{"compound": "Ga3Al", "space_group": "Imm2", "method": "DFT-r2SCAN", "volume per atom [Å³ per atom]": 17.3}
{"compound": "Ca2Zn15Al2", "space_group": "R-3m", "method": "DFT-r2SCAN", "volume per atom [Å³ per atom]": 16.0}